DFT results

Sn2TeS3 in R-3m by LDA (remark: doubtful: the gap is so narrow that the bands may be crossed or inverted) => calculated band gap 0.08 eV
CaMgVI6 in P312, -1% biaxial strain in the (0001) plane by r²SCANh => calculated band gap 3.58 eV